r²SCAN gives W2RuCu (P4/mmm) a N(E) within ~0.2 eV of E<sub>F</sub> of 0.537 states/eV per atom, a mean Fermi velocity ⟨v<sub>F</sub>⟩ of 5.089 10⁵ m/s, a Voigt–Reuss–Hill shear modulus of 109.6 GPa, a Young's modulus E in the Hill approximation of 291.4 GPa, a C11 of 360.4 GPa and a C12 of 286.4 GPa.
HSE gives Ga<sub>7</sub>Bi<sub>2</sub> (P-31m) a N(E) within ~0.2 eV of E<sub>F</sub> of 0.411 states/eV per atom.
r2SCAN+rVV10 gives Pt<sub>2</sub>CoAl<sub>4</sub> (P4/mmm) a N(E) within ~0.2 eV of E<sub>F</sub> of 0.263 states/eV per atom, a spin polarization near E<sub>F</sub> of 15.74 % and a maximum local spin moment of 1.466 μB.
HSE predicts that IrAl<sub>8</sub> (I4/mmm) (ε<sub>biax</sub> = -1.5% in the (110) plane) has a N(E) within ~0.2 eV of E<sub>F</sub> of 0.366 states/eV per atom, an E(ε) − E(0) of 4.672 meV atom⁻¹ and a mean in-plane stress σ<sub>∥</sub> (positive = tensile) of -3.512 GPa.
GGA-PBEsol predicts that CaCu5-type lanthanum pentanickel (P6/mmm) (+2.25% shear, axes [0001] and [11-20]) has a N(E) within ~0.2 eV of E<sub>F</sub> of 1.063 states/eV per atom, a spin polarization near E<sub>F</sub> of -21.36 %, a maximum local spin moment of 0.306 μB, an E(ε) − E(0) of 1.517 meV atom⁻¹ and a shear stress of 1.587 GPa.
r²SCAN predicts that PdSn (Pnma) (uniaxially strained by +0.75% along [100]) has a N(E) within ~0.2 eV of E<sub>F</sub> of 0.230 states/eV per atom, an E(ε) − E(0) of 0.207 meV atom⁻¹ and a uniaxial stress (tension positive) of 0.436 GPa.
r²SCAN predicts that OsFeNi<sub>4</sub> (Pmmm) has a N(E) within ~0.2 eV of E<sub>F</sub> of 0.793 states/eV per atom, a spin polarization near E<sub>F</sub> of -12.47 % and a maximum local spin moment of 3.070 μB.
LDA predicts that Cd<sub>3</sub>S<sub>2</sub>Te (Immm) has a N(E) within ~0.2 eV of E<sub>F</sub> of 0.157 states/eV per atom.